1. TiAg3F7 in R3m: PBEsol (remark: doubtful) direction-averaged hole mass mh (harmonic mean) 3.197 m_e
2. RuCuZn in P4/nmm: r2SCAN volume per atom 12.9 Å³/atom
3. Fe2Pt5Ni in I4/mmm: PBEsol volume per atom 13.8 Å³/atom
4. VSrAsO6 in P312: PET-OMat-S (machine-learned potential) (remark: without LO-TO splitting) maximum zone-center phonon frequency (no LO-TO splitting) 705 1/cm
5. AuAgBa2O4 in C2/m: SevenNet-l3i5 (machine-learned potential) formation energy -1.40 eV per atom
6. ZrNb2Mn in Immm: LDA volume per atom 16.4 Å³/atom
7. PtTiSi in F-43m, at 6 GPa: PBEsol volume per atom 16.1 Å³/atom
8. Al3PtLa2 in R-3m, at 1 GPa: HSE06 lowest q = 0 optical phonon frequency ν_opt (minus sign if imaginary) 83.54 1/cm
9. SnCa2I6 in C2/m: r2SCAN+rVV10 volume per atom 40.7 Å³/atom
10. InScYMg in F-43m: r2SCAN+rVV10 DOS near EF (about ±0.2 eV) 0.704 states/eV per atom, average electron speed at the Fermi level 3.017 10⁵ m/s
11. InKRb2I2Br2 in P2/m: r2SCAN volume per atom 43.4 Å³/atom
12. Zn3Mg2S2SeTe2 in Cm: DD-RSH-CAM+SOC calculated bandgap 2.68 eV
13. NbW2VSi8 in P4/mmm: HSE06 calculated bandgap 0.00 eV
14. HfSnSi2O8 in P2/m, same cell size and shape as SnGeSi2O8: r2SCAN calculated smallest direct gap 2.804 eV
15. TaWC in Cm: PBEsol electron-phonon coupling strength λ 0.433, electron mean free path (EMFP) at 300 K 4.872 nm
16. Pb4SSe2Te in P4/mmm, +1% biaxial strain in (001), no Poisson relaxation: PBEsol (remark: doubtful: the gap is so narrow that the bands may be crossed or inverted) calculated smallest direct gap 0.046 eV